{"formula": "La3CuS5", "sg": "Pnma", "xc": "r²SCAN", "bulk modulus [GPa]": 72}
{"formula": "Sr2(SO4)2·H2O", "sg": "P3121", "xc": "a learned potential, on slabs that it relaxed and DFT didn't", "mean surface energy of the equilibrium shape, from slabs that a learned potential relaxed and DFT didn't [J/m²]": 0.47, "share of the equilibrium shape on its main form of face, from slabs that a learned potential relaxed and DFT didn't [%]": 72, "flatness of the equilibrium shape, from slabs that a learned potential relaxed and DFT didn't": 1, "elongation of the equilibrium shape, from slabs that a learned potential relaxed and DFT didn't": 1.81, "sphericity of the equilibrium shape, from slabs that a learned potential relaxed and DFT didn't": 0.86}
{"formula": "Y2NiRhBi2", "sg": "P-4m2", "xc": "r²SCAN", "bulk modulus [GPa]": 91}
{"formula": "Ba4Ag3Si20", "sg": "R3c", "xc": "r²SCAN", "shear modulus [GPa]": 40, "Young's modulus [GPa]": 102}
{"formula": "Hf2GeSeS4", "sg": "P3m1", "xc": "HSE", "volume [Å³ per atom]": 27}
{"formula": "Cs2AgYCl6", "sg": "Fm-3m", "xc": "r2SCAN+rVV10", "shear modulus [GPa]": 12, "Young's modulus [GPa]": 32}
{"formula": "LiNbSeS", "sg": "Pnma", "xc": "r2SCAN+rVV10", "volume [Å³ per atom]": 17}
{"formula": "Co21Ge2B6", "sg": "Fm-3m", "measured": "saturation moment per atom 0.406 μB (Cr23C6 type)", "xc": "r²SCAN", "largest atomic moment [μB]": 2.09, "magnetisation [T]": 1.03, "size of the spin polarisation at Fermi level [%]": 48, "lead of parallel spins over the best other order [meV per magnetic atom]": 26}